formula & case & functional & remark & result \\
\hline
OH- and NH-terminated β-Si3N4(0001) (6.0 OH/nm², 6.0 NH/nm²) & tris(acetylacetonato)ruthenium adsorbed, supercell area of 1.50 nm² & transition-state theory on optB88-vdW//r2SCAN+rVV10 & not checked against measurements; a lower, reacted state exists; the slab has a lower form & Arrhenius parameter E_a of molecular desorption at 250 °C 1.07 eV; lg(k_des/s⁻¹), molecular desorption, T = 150 °C 7.1; lg(k_des/s⁻¹), molecular desorption, T = 250 °C 9.6; lg(k_des/s⁻¹), molecular desorption, T = 350 °C 11.2; lg(k_des/s⁻¹), molecular desorption, T = 450 °C 12.4 \\
a-SiO2 with an OH site density of 4.1 sites/nm² & trimethylgallium adsorbed, supercell area of 1.45 nm² & transition-state theory on r2SCAN+rVV10 & not checked against measurements; one patch of a glass that a learned potential made; the slab has a lower form & Arrhenius parameter E_a of molecular desorption at 250 °C 0.68 eV; log10 of the pre-exponential for desorption of the adsorbed molecule without reaction, in s⁻¹, at 250 °C 17.9; lg(k_des/s⁻¹), molecular desorption, T = 150 °C 9.7; lg(k_des/s⁻¹), molecular desorption, T = 250 °C 11.3; lg(k_des/s⁻¹), molecular desorption, T = 350 °C 12.3; lg(k_des/s⁻¹), molecular desorption, T = 450 °C 13.1 \\
bare W(110) & MoF6 adsorbed on a full inhibitor layer of bis(dimethylamino)dimethylsilane (bound by SiMe2(NMe2)2 → SiC4H12N* + C2H6N*; 1.3 per nm²), less one molecule per cell,, 1.48 nm² cell & transition-state theory on r2SCAN+rVV10 & not checked against measurements; with estimated vibrations & Arrhenius parameter E_a of molecular desorption at 400 °C 3.84 eV; log10 of the pre-exponential for desorption of the adsorbed molecule without reaction, in s⁻¹, at 400 °C 16.6; lg(k_des/s⁻¹), molecular desorption, T = 250 °C -20.4; lg(k_des/s⁻¹), molecular desorption, T = 400 °C -12.2; lg(k_des/s⁻¹), molecular desorption, T = 550 °C -7.0 \\
a-Al2O3 with an OH site density of 7.2 sites/nm² & isopropoxodimethylaluminium adsorbed on a full inhibitor layer of acetylacetone (enol) (bound by Hacac + OH* → C5H7O2* + H2O; 3.6 per nm²), supercell area of 1.11 nm² & transition-state theory on HSE06-D3(BJ)//r2SCAN+rVV10 & not checked against measurements; one patch of a glass that a learned potential made; the slab has a lower form; with estimated vibrations & Arrhenius parameter E_a of molecular desorption at 250 °C 1.53 eV; lg(k_des/s⁻¹), molecular desorption, T = 150 °C 3.2; lg(k_des/s⁻¹), molecular desorption, T = 250 °C 6.7; lg(k_des/s⁻¹), molecular desorption, T = 350 °C 9.1 \\